Calculated properties

Si dangling bond back-bonded to three C atoms near the interface of SiO$_2$ on the polar (0001) and (000-1) faces of 4H-SiC, 0.8 Å into the 4H-SiC from interface 1, the Si face, (0001), of 4H-SiC against SiO2, total charge +1, reaction: Si-H + H on an anion → bare Si + H2; HISS (remark: one path at one site in one model; the H2 is bound to the site; the same calculation in HSE06 missed its lab check); E$_a$,fwd: 1.05 eV; E$_a$,rev: 0.41 eV; ΔE = E$_{final}$ − E$_{initial}$: 0.65 eV